{"formula": "YSc2Ga3N6", "sg": "C2/m", "case": "neutral vacant Ga site (site 1 of 2), 36-atom supercell, referenced to the pure elements", "xc": "LDA", "remark": "doubtful: it includes the strain energy of another functional's geometry", "defect formation energy [eV]": 5.94}
{"formula": "CaRuAsF", "sg": "P4/nmm", "case": "(100) surface, 6.0 Å film", "xc": "HSE", "theoretical band gap [eV]": 0.00}
{"formula": "MgIn2Ga2", "sg": "P4/mbm", "xc": "HSE", "density of states within about 0.4 eV of the Fermi level [states/eV per atom]": 0.392}
{"formula": "tantalum monoxide(110) surface", "sg": "Pm-3m", "case": "15.8 Å thick film", "xc": "AM05", "work function [eV]": 2.91}